| Formula | Symmetry | Theory | Result | experimental value |
|---|---|---|---|---|
| monoclinic Al₄P₂S₃ | Cc | r²SCAN | volume per atom 21.4 Å³ per atom | - |
| KZnAs | P63/mmc | HSE | calculated band gap Eg 1.16 eV | - |
| cubic CdBe₄Pd | F-43m | r²SCAN | total magnetic moment per atom 0.00 μB/atom | - |
| monoclinic InLiP₂O₇ | P2₁ | r²SCAN | total magnetic moment per atom 0.00 μB/atom | - |
| orthorhombic Al₂CaB₆ | Pbam | r²SCAN | integrated solar absorptance A_sol of an optically flat surface 46 %; localised surface plasmon Q factor (−ε1/ε2) for 555 nm light 0.02; reflectivity R(λ = 555 nm) 43 %; visible light transmission (VLT) at 10 nm film thickness 36 %; polarization contrast in reflectance at 555 nm 24 points; ratio of the second-largest to the largest principal plasma energy 0.34 | - |
| triclinic PdMgCl₅ | P-1 | r²SCAN+rVV10 | formation enthalpy -1.30 eV atom⁻¹ | - |
| rhombohedral CuS | R-3m | GGA-PBEsol | density 4.72 g/cm³; electronic density of states at the Fermi level N(EF) 0.37 per eV per atom | CuS (hexagonal, P63/mmc): density = 4.6 g/cm³ (298 K) |
| orthorhombic Be₂K₂TeS₄ | Cmcm | r²SCAN+rVV10 | volume per atom 23.3 Å³ per atom | - |
| triclinic Na₄Sn₄C₆O₁₂F₆ | P-1 | r²SCAN with independent particles and HSE06's gap, where absorption reaches 1 per μm | absorption onset (α = 1 μm⁻¹) 3.51 eV | - |
| rhombohedral V₂B₂C | R-3m | r²SCAN | calculated band gap Eg 0.00 eV | - |
| trigonal Mg₅SrSb₂As₂ | P-3m1 | r²SCAN | formation enthalpy -0.82 eV atom⁻¹ | - |
| Na2Al2O(BO3)2 | P312 | r²SCAN | clamped-ion dielectric permittivity ε(∞) 2.39; lowest optical phonon frequency -26 cm-1; highest optical phonon frequency for q → 0 including the nonanalytic term 1416 cm-1 | - |